{"formula": "Cu(111) slab, initially bare, with F surface coverage of 18.2 atoms per square nanometre", "case": "0.66 nm² supercell", "xc": "RPBE//r2SCAN+rVV10", "remark": "a rebuilt layer, which a real surface needn't reach; r2SCAN+rVV10 missed its lab check on level shifts", "work function [eV]": 6.38, "change in work function from the unmodified surface [eV]": 1.72}
{"formula": "Ir(111) carrying a 1,3-cyclohexadiene adlayer", "case": "1.61 nm² cell, chd: 1,3-cyclohexadiene", "xc": "rev-vdW-DF2", "remark": "at best metastable in rev-vdW-DF2; a forced packing, past saturation", "work function (4.3 per nm²) [eV]": 3.82, "mean Bader charge per adsorbate (4.3 per nm²) [e]": -0.21, "work function (5.6 per nm²) [eV]": 3.82, "mean Bader charge per adsorbate (5.6 per nm²) [e]": -0.23}